DFT results

formula  space group  case  method  result
half-Heusler NiYbSb  -  -1.2% biaxial strain parallel to (001)  SevenNet-l3i5 (machine-learned potential)  strain-induced change in total energy 2.821 meV per atom; mean in-plane stress (negative in compression) -1.761 GPa
ordered Cd0.5Hg0.5Se  P-4m2  +1% biaxial strain parallel to (001)  PBE+D3(BJ)  strain-induced change in total energy 0.434 meV per atom; mean in-plane stress (negative in compression) 0.301 GPa
ordered Sn0.5Si0.5O2  F222  -3% equibiaxial strain in (001), other strain components zero  rigid-ion Morse (force field)  strain-induced change in total energy 16.71 meV per atom; mean in-plane stress (negative in compression) -5.120 GPa
w-boron nitride  P63mc  uniaxially strained by +2% along [1-100], zero transverse strain  DFT (PBEsol)  strain-induced change in total energy 6.816 meV per atom; uniaxial normal stress (compression negative) 18.11 GPa
ordered Mg0.625Hg0.375  P63/mcm  +3% shear deformation between [1-100] and [11-20]  PET-MAD-S 1.6 (machine-learned potential)  strain-induced change in total energy 1.637 meV per atom; shear stress σs 0.789 GPa
CuNaO  I4/mmm  -4.5% biaxial strain parallel to (100)  SevenNet-l3i5 (machine-learned potential)  strain-induced change in total energy 15.15 meV per atom; mean in-plane stress (negative in compression) -3.700 GPa
ordered Ge0.25Si0.75O2  Immm  +6.75% shear deformation between [010] and [100]  PET-OMat-S (machine-learned potential)  strain-induced change in total energy 25.94 meV per atom; shear stress σs 14.55 GPa
ordered Si0.5Ge0.5  R3m  +1% biaxial strain parallel to (11-20)  PET-OMat-S (machine-learned potential)  strain-induced change in total energy 2.219 meV per atom; mean in-plane stress (negative in compression) 1.621 GPa
AlInNSb  R3m  uniaxially strained by -2.25% along [1-100], zero transverse strain  PET-MAD-S 1.6 (machine-learned potential)  strain-induced change in total energy 3.485 meV per atom; uniaxial normal stress (compression negative) -2.403 GPa
NbTaO5  Pmn21  +3% biaxial strain parallel to (001)  PET-OMat-S (machine-learned potential)  strain-induced change in total energy 16.70 meV per atom; mean in-plane stress (negative in compression) 5.806 GPa
GeSi2  C2/m  -3% biaxial strain parallel to (001)  DFT (PBEsol)  strain-induced change in total energy 21.66 meV per atom; mean in-plane stress (negative in compression) -5.672 GPa
anatase TiO2  I41/amd  -1% biaxial strain in the (001) plane  Buckingham (force field)  strain-induced change in total energy 3.035 meV per atom; mean in-plane stress (negative in compression) -4.367 GPa
ordered Ta0.25Nb0.75  Fm-3m  +1% biaxial strain parallel to (001)  PET-OMAD-S (machine-learned potential)  strain-induced change in total energy 1.493 meV per atom; mean in-plane stress (negative in compression) 1.373 GPa
cubic perovskite barium metastannate  -  +0.5% [001] uniaxial strain  r2SCAN meta-GGA  strain-induced change in total energy 0.203 meV per atom; uniaxial normal stress (compression negative) 1.228 GPa
zinc-blende AlP  F-43m  -4.5% uniaxial strain along [110]  PET-OMat-S (machine-learned potential)  strain-induced change in total energy 17.90 meV per atom; uniaxial normal stress (compression negative) -6.149 GPa
CrTiC2  R-3m  -0.8% biaxial strain parallel to (11-20)  SevenNet-l3i5 (machine-learned potential)  strain-induced change in total energy 1.587 meV per atom; mean in-plane stress (negative in compression) -3.466 GPa
Ga2Al2PAs3  P-4m2  +1% biaxial strain in the (001) plane, other dimensions held  GFN1-xTB (tight binding)  strain-induced change in total energy 1.925 meV per atom; mean in-plane stress (negative in compression) 1.246 GPa
MnVN2  R-3m  -2% uniaxial strain along [11-20]  MACE-MPA-0 (machine-learned potential)  strain-induced change in total energy 1.852 meV per atom; uniaxial normal stress (compression negative) -3.653 GPa
ordered Ge0.5Si2.5N4  Pm  -1.6% biaxial strain parallel to (001)  GFN1-xTB (tight binding)  strain-induced change in total energy 5.984 meV per atom; mean in-plane stress (negative in compression) -5.272 GPa
NaCl-type lithium hydride  -  +1.8% shear deformation between [110] and [001]  DFT (PBEsol)  strain-induced change in total energy 0.379 meV per atom; shear stress σs 0.880 GPa
BiSbSe3  -  nanosheet, strained +3% along both in-plane axes  DFT (PBE)  strain-induced change in total energy 12.79 meV per atom; mean in-plane 2D stress (positive = tensile) 2.284 N/m
FeNi  C2/m  -3% [010] uniaxial strain  MEAM (force field)  strain-induced change in total energy 8.590 meV per atom; uniaxial normal stress (compression negative) -8.343 GPa
ordered In0.5Al0.5N  P3m1  uniaxially strained by +1.5% along [0001], zero transverse strain  r2SCAN meta-GGA  strain-induced change in total energy 3.066 meV per atom; uniaxial normal stress (compression negative) 5.156 GPa
PbCa3F8  Cmmm  +1.5% biaxial strain parallel to (001)  DFT (PBEsol)  strain-induced change in total energy 2.620 meV per atom; mean in-plane stress (negative in compression) 1.899 GPa